First-principles data

Task: estimate the r2SCAN+rVV10 result for a free-standing (111) film of 5 cation layers cut from polar orthorhombic (Pca21) HfO2 (polar axis c, with 1 HF taken up on each face per 45 Å² cell) (remark: not checked against measurements).
Answer: mean bond length of F bound to 1 cation (at the polarization's negative face) 1.95 Å, mean Bader charge of F bound to 1 cation (at the polarization's negative face) -0.72 e, mean bond length of O bound to 2 cations (at the polarization's negative face) 1.98 Å, mean Bader charge of O bound to 2 cations (at the polarization's negative face) -1.26 e, mean bond length of O bound to 3 cations (at the polarization's negative face) 2.12 Å and mean Bader charge of O bound to 3 cations (at the polarization's negative face) -1.32 e

Q: What does HSE06 on r2SCAN geometries give for an O atom (bonded to 3 In; to 3 In and 1 Zn without the defect; 2.70 Å from the defect) at an O vacancy (charge +2; the missing O was bonded to 2 In and 1 Zn; nearest metals Zn at 2.0 Å, In at 2.4 Å, In at 2.6 Å, In at 3.1 Å and Zn at 3.1 Å) in amorphous In-Ga-Zn-O (In:Ga:Zn = 4:2:3) (remark: such values missed their lab check; a learned potential made the glass)?
A: The quadrupole coupling C_Q of ¹⁷O is 4.06 MHz.